[r²SCAN] PdAg2S in Cmcm, #63: modulus of elasticity in shear = 15 GPa, E = 43 GPa